At the HSE06 level, rhombohedral Pd3InSnBi (R3) (lattice fixed to that of Au3InSnBi) (remark: without LO-TO splitting) shows a highest zone-center phonon of 133 cm-1. According to r2SCAN, monoclinic Ag2CdGeTe2Se2 (C2) has a shortest distance from Ag to its first shell of neighbours of 2.630 Å and a longest distance from Ag to its first shell of neighbours of 2.783 Å. According to PBEsol, trigonal Ta4Al2CN (P-3m1) has a resistivity at 300 K of 19 μΩ cm. At the SevenNet-0 (machine-learned potential) level, hexagonal ZrPtZn (P-62m) shows a formation energy of -0.8 eV/atom.